With r2SCAN+rVV10, we obtain for rhombohedral BaHfCl6 [R-3, #148] a ΔEf of -2.5 eV/atom.

With HSEsol, we obtain for Cs2AuCl4 [Cmmm] a V/N of 34 A^3/atom.

With r2SCAN+rVV10, we obtain for tetragonal RbCoBr3 [I4/mcm, #140] a maximum atomic magnetic moment μ_max of 2.54 μ_B and a net magnetization of 0.00 T. Experiment gives RbCoBr3 (P63/mmc) an ordered moment of 3.4 μB (for Co, 4.4 K).

With DFT-PBE, we obtain for orthorhombic Y5Co4C8Cl2 [Amm2, #38] a V/N of 15 A^3/atom.

Calculations on monoclinic Sr2Ca3Y4O11 [C2/m, #12] with DFT-PBE yield a V/N of 15 A^3/atom.

Calculations on orthorhombic K2HgAs2 [Pbcn, #60] with DFT-r2SCAN yield a calculated minimum vertical gap between the valence and conduction bands of 1.14 eV and a calculated band gap with SOC of 1.16 eV.

With DFT-PBE, we obtain for TiS2 [C2/m] a D_calc of 3.15 g/cm^3, a formation energy ΔEcp relative to the most competing phases of 68 meV/atom and a crystal binding energy relative to isolated atoms of 5.04 eV/atom. In the lab, TiS2 (C6, P-3m1) shows a density of 3.27 g/cm³. In the lab, TiS2 (CdI2 type, P-3m1) shows a cohesive energy of 326.2 kcal/mol.

Calculations on rhombohedral TlOH [R-3m, #166] with rev-vdW-DF2 yield a D_calc of 6.71 g/cm^3 and a formation energy ΔEcp relative to the most competing phases of 42 meV/atom. Measurements on TlOH (phase not stated) find a density of 7.44 g/cm³ (298 K).